Calculated properties

α-quartz silicon(IV) oxide (No. 154), silver at an interstitial site (Agᵢ), net magnetization 1 μB (q = 0), 0 μB (q = -1), metastable geometry for q = -1 by DD-r2SCAN (remark: one charge is never the lowest (negative U); such values missed their lab check) → emission width at 0 K (electron capture at charge 0) 0.65 eV, emission width at 0 K (hole capture at charge -1) 0.65 eV
amorphous InGaZnO₄ with a low mass density of 5.53 g cm⁻³, In atom (neighbours O at 2.10, 2.12, 2.14 and 2.23 Å; H at 1.81 Å; nearest metal Ga at 3.16 Å; 1.81 Å from the defect) at interstitial H (charge -1; as H on metal; nearest metals In at 1.8 Å, In at 2.1 Å, Zn at 2.9 Å, In at 3.4 Å and In at 3.5 Å) by HSE06 ΔSCF on r2SCAN geometries (remark: not checked against measurements; a learned potential made the glass; usually not the lowest form at this charge; without the cell's charged background, about 0.2 eV higher per unit of positive charge) → core-level In 3d binding-energy shift (relative to its element's mean in the defect-free film) -0.09 eV
germanium (Ge), substitutional nitrogen atom (N_Ge), net magnetization 1 μB (q = 0), 0 μB (q = -1), metastable geometry for q = 0 by DD-r2SCAN → transition level above valence band (0/-1) 0.33 eV, transition level below conduction band (0/-1) 0.37 eV
substitutional F impurity at a lattice site 2.2 Å beneath the (110) surface of W by rev-vdW-DF2 (remark: this method missed its lab check on pure metals) → substitution energy (F taken from gaseous HF minus ½ H2, W returned to solid W) 4.07 eV, segregation energy (from the like site 4.4 Å deep, negative if this site is favored) -0.54 eV
a-Ga₂O₃, Ga atom (neighbours O at 1.84, 1.89, 1.91, 1.91 and 2.30 Å; nearest metal Ga at 2.79 Å; 4.67 Å from the defect) at an O vacancy holding one H (charge 0; as H on metal; the missing O was bonded to 3 Ga; nearest metals Ga at 1.7 Å, Ga at 2.0 Å, Ga at 2.2 Å, Ga at 3.0 Å and Ga at 3.4 Å) by HSE06 on r2SCAN geometries (remark: a learned potential made the glass; this form is never the stable one in HSE06) → net s spin on the atom (in its PAW sphere) 0.004 electrons, net p spin on the atom (in its PAW sphere) 0.004 electrons, net d spin on the atom (in its PAW sphere) 0.001 electrons
first intermediate along the reaction coordinate for breaking the Si-N bond of Si(NH₂)₂(OH)-NHSiH₃ (a cluster representing silicon nitride) with NH₂O⁻ in aqueous medium, 3 further explicit waters, etchant at 1 mol/L, associative path; at this point: adduct by ωB97M-V/SMD//B3LYP-D4 → Si-N Wiberg bond order (bond to the leaving group) 0.72, intrinsic atomic orbital charge on the central Si 1.73 e, intrinsic atomic orbital charge on the leaving N -1.18 e
Cl-atom loss on electron ionization of gaseous MoCl₂(NH₂) (products: MoCl(NH₂)⁺ + Cl + 2 e⁻) by CCSD(T)//ωB97X-D3(BJ) (remark: not checked against measurements) → thermochemical threshold energy at 0 K 11.86 eV
IrSi (Pnma), randomly placed Si vacancies, 3.0 per 100 lattice sites, or 6% of the Si sites by DFT (PBEsol) (remark: a cell changed shape, which a film might not allow) → typical distance from Si to the nearest Si 2.66 Å, typical distance from Si to the nearest Ir 2.40 Å, typical distance from Ir to the nearest Ir 2.86 Å
the gas-phase dissociative ionization e⁻ + AsH2(NMe2) → AsH2 + NMe2⁺ + 2 e⁻ by PBE0-D3(BJ)//ωB97X-D3(BJ) (remark: not checked against measurements; a ground state's spin is unsure; the ion is taken intact, though it has a lower isomer) → thermochemical threshold energy at 0 K 10.86 eV
gas-phase dissociative ionization e⁻ + LaMe3 → LaMe2⁺ + CH3 + 2 e⁻ by CCSD(T)//ωB97X-D3(BJ) (remark: not checked against measurements) → thermochemical threshold energy at 0 K 7.91 eV
bare C54-TiSi2(001), C atom (bonded to 3 H and C, and to Ti of the surface) of intact adsorbed AlEt3, coverage 0.64 per nm² by RPBE ΔSCF on r2SCAN+rVV10 geometries (remark: not checked against measurements; the thin slab distorts; the surface is metastable, as it has a lower form) → core-level C 1s binding-energy shift (relative to C bonded to 3 H and C in gaseous AlEt3, after adding the adsorbate-free surface's work function) -1.75 eV
B-decorated Σ3(112)/[11̄0] STGB in fcc-Ir, interstitial site, solute coverage 1.38 atoms/nm² by PBEsol + Landauer transport (remark: the same calculation in r2SCAN missed its lab check on pure metals' clean boundaries; may not be converged) → specific resistance added to the clean boundary's -0.033 fΩ m², specific resistance 0.530 fΩ m², mean electron reflection probability 51.6 %, Landauer conductance per area 0.9736 ×10¹⁵ S/m²
bare, unpassivated (110) RuAl, C atom (in CO; bonded to O, and to Ru of the surface) of reacted Co(CO)3(NO) (split into C2CoNO3 (on Al and Ru) and CO (on Ru)), adsorbate coverage of 1.00 per nm² by RPBE ΔSCF on r2SCAN+rVV10 geometries (remark: not checked against measurements; other products may be lower) → core-level C 1s binding-energy shift (relative to C bonded to O and Co in gaseous Co(CO)3(NO), after adding the adsorbate-free surface's work function) -3.44 eV
W_Ga + H near the interface of amorphous Al₂O₃ on amorphous InGa₃Zn₂O₈, at a depth of 6.3 Å in amorphous InGa₃Zn₂O₈ from interface 1 by DFT (r2SCAN) (remark: one site in one model; includes a wider rearrangement of the stack; an unsure charge correction; not checked against measurements) → passivation reaction energy (negative if exothermic) exchanging atoms with H2 molecules (Fermi level at mid-gap of amorphous InGa3Zn2O8) -2.41 eV
wurtzite AlN with 4.17% Zn and 2.08% Ta on the cation sublattice, cell relaxed to zero stress, single Al₄₅Zn₂TaN₄₈ SQS, all units switched together via the layered hexagonal phase by DFT (r2SCAN) (remark: not checked against measurements) → switching barrier 221.9 meV per formula unit, energy of the reversed state relative to the start, with the dopants left in place 1.5 meV per formula unit, spontaneous polarization (half the charge switched along c) 133.2 μC/cm²
monoclinic InAl₇N₈ (No. 8), bismuth replacing indium (Bi_In), alloy with an ordered atomic arrangement by DFT (r2SCAN) → distance from the Bi atom to its nearest neighbour, N (charge +2) 2.10 Å, displacement of the Bi atom from the lattice site (charge +2) 0.02 Å, distance from the Bi atom to its nearest neighbour, N (charge +1) 2.16 Å, displacement of the Bi atom from the lattice site (charge +1) 0.03 Å, distance from the Bi atom to its nearest neighbour, N (charge 0) 2.20 Å, displacement of the Bi atom from the lattice site (charge 0) 0.10 Å